formula	space group	system	theory	remark	result
HfSb	P4/nmm	-	BEEF-vdW	doubtful: it includes the strain energy of another functional's geometry	energy relative to the P63/mmc structure -42.64 meV/atom
D022-GaMn3	I4/mmm	-	r²SCAN	not the ground state	energy relative to the P63/mmc structure 66.83 meV/atom; Poisson's ratio (Hill average) 0.228; longitudinal speed of sound in a polycrystal 5.146 km/s; transverse speed of sound in a polycrystal 3.054 km/s; elastic Debye temperature 429.5 K
fluorite-type SrCl2	Fm-3m	-	PET-OMAD-S+D3(BJ) (machine-learned potential)	-	energy relative to the P63/mmc structure -117.6 meV/atom
AlMg2Zn	Amm2	-	HSE	doubtful: it includes the strain energy of another functional's geometry	energy relative to the P63/mmc structure -72.73 meV/atom
HfN	P63/mmc	starting prototype: NiAs	RPA@r2SCAN	-	energy relative to the P63/mmc structure 352.3 meV/atom
rutile (O2Ti)	-	-	SevenNet-0+D3(BJ) (machine-learned potential)	-	energy relative to the P63/mmc structure -168.1 meV/atom